Computed values

InGaZnO4 in a low-density amorphous state at 4.75 g/cm³, O atom (bonded to 3 In; 3.38 Å from the defect) at an O vacancy holding one H (charge +1; as H on metal; the missing O was bonded to 2 In and 1 Ga; nearest metals Ga at 1.8 Å, In at 2.3 Å, In at 2.4 Å, Ga at 3.3 Å and Zn at 3.4 Å) | DFT-r2SCAN (remark: such values missed their lab check; a learned potential made the glass) | ¹⁷O quadrupole coupling constant (C_Q) 5.64 MHz | quadrupolar asymmetry 0.33